compound & space group & method & result \\
\hline
Mg(HSeO$_3$)$_2$·4H$_2$O & C2/c, #15 & r2SCAN + spin-orbit coupling & magnitude of the valence-band spin splitting 0.00 meV; valence-band linear Rashba/Dresselhaus spin-splitting coefficient 0.00 eV Å; spin-splitting energy ΔE (CB) 0.00 meV; conduction band spin splitting parameter α$_c$ 0.00 eV Å \\
SrK$_4$Si$_3$O$_9$ & Ama2, #40 & r2SCAN + spin-orbit coupling & magnitude of the valence-band spin splitting 1 meV; spin-splitting energy ΔE (CB) 0.00 meV \\
Cs6AtBr5 & C2/m & r2SCAN + spin-orbit coupling & magnitude of the valence-band spin splitting 0.00 meV; valence-band linear Rashba/Dresselhaus spin-splitting coefficient 0.00 eV Å; spin-splitting energy ΔE (CB) 0.00 meV; conduction band spin splitting parameter α$_c$ 0.00 eV Å \\
Bi4V2O11 & P1 & r2SCAN + spin-orbit coupling & magnitude of the valence-band spin splitting 13 meV; valence-band linear Rashba/Dresselhaus spin-splitting coefficient 0.15 eV Å; spin-splitting energy ΔE (CB) 390 meV \\
TlK$_2$F$_3$ & C2/m, #12 & r2SCAN + spin-orbit coupling & magnitude of the valence-band spin splitting 0.00 meV; valence-band linear Rashba/Dresselhaus spin-splitting coefficient 0.00 eV Å; spin-splitting energy ΔE (CB) 0.00 meV; conduction band spin splitting parameter α$_c$ 0.00 eV Å \\
NbGaBa$_4$O$_8$ & P2$_1$/c, #14 & r2SCAN + spin-orbit coupling & magnitude of the valence-band spin splitting 0.00 meV; valence-band linear Rashba/Dresselhaus spin-splitting coefficient 0.00 eV Å; spin-splitting energy ΔE (CB) 0.00 meV; conduction band spin splitting parameter α$_c$ 0.00 eV Å \\
C$_{13}$H$_{22}$O & P$\bar{1}$, #2 & r2SCAN + spin-orbit coupling & magnitude of the valence-band spin splitting 0.00 meV; valence-band linear Rashba/Dresselhaus spin-splitting coefficient 0.00 eV Å; spin-splitting energy ΔE (CB) 0.00 meV; conduction band spin splitting parameter α$_c$ 0.00 eV Å \\
quadruple perovskite CdBi$_2$Cs$_4$Cl$_{12}$ & - & r2SCAN + spin-orbit coupling & magnitude of the valence-band spin splitting 0.00 meV; valence-band linear Rashba/Dresselhaus spin-splitting coefficient 0.00 eV Å; spin-splitting energy ΔE (CB) 0.00 meV; conduction band spin splitting parameter α$_c$ 0.00 eV Å \\
Li2HfZrRh2Ge2 & P-4m2 & r2SCAN + spin-orbit coupling & magnitude of the valence-band spin splitting 0.00 meV; spin-splitting energy ΔE (CB) 0.00 meV \\
CaSb$_2$S$_4$ & C2, #5 & r2SCAN + spin-orbit coupling & magnitude of the valence-band spin splitting 0.00 meV; valence-band linear Rashba/Dresselhaus spin-splitting coefficient 0.12 eV Å; spin-splitting energy ΔE (CB) 6 meV; conduction band spin splitting parameter α$_c$ 0.11 eV Å \\
potassium metaarsenate & Pbcn, #60 & r2SCAN + spin-orbit coupling & magnitude of the valence-band spin splitting 0.00 meV; valence-band linear Rashba/Dresselhaus spin-splitting coefficient 0.00 eV Å; spin-splitting energy ΔE (CB) 0.00 meV; conduction band spin splitting parameter α$_c$ 0.00 eV Å \\
silver bismuth selenide & R$\bar{3}$m, #166 & r2SCAN + spin-orbit coupling & magnitude of the valence-band spin splitting 0.00 meV; valence-band linear Rashba/Dresselhaus spin-splitting coefficient 0.00 eV Å; spin-splitting energy ΔE (CB) 0.00 meV; conduction band spin splitting parameter α$_c$ 0.00 eV Å \\
C$_7$H$_6$ClNO$_3$S & P2$_1$/c, #14 & r2SCAN + spin-orbit coupling & magnitude of the valence-band spin splitting 0.00 meV; valence-band linear Rashba/Dresselhaus spin-splitting coefficient 0.00 eV Å; spin-splitting energy ΔE (CB) 0.00 meV; conduction band spin splitting parameter α$_c$ 0.00 eV Å \\
Rb2Zn2Se2S & C2/m & r2SCAN + spin-orbit coupling & magnitude of the valence-band spin splitting 0.00 meV; valence-band linear Rashba/Dresselhaus spin-splitting coefficient 0.00 eV Å; spin-splitting energy ΔE (CB) 0.00 meV; conduction band spin splitting parameter α$_c$ 0.00 eV Å \\
BaB2S4 & R-3c & r2SCAN + spin-orbit coupling & magnitude of the valence-band spin splitting 0.00 meV; valence-band linear Rashba/Dresselhaus spin-splitting coefficient 0.00 eV Å; spin-splitting energy ΔE (CB) 0.00 meV; conduction band spin splitting parameter α$_c$ 0.00 eV Å \\
Na3LuBr6 & P-31c & r2SCAN + spin-orbit coupling & magnitude of the valence-band spin splitting 0.00 meV; valence-band linear Rashba/Dresselhaus spin-splitting coefficient 0.00 eV Å; spin-splitting energy ΔE (CB) 0.00 meV; conduction band spin splitting parameter α$_c$ 0.00 eV Å \\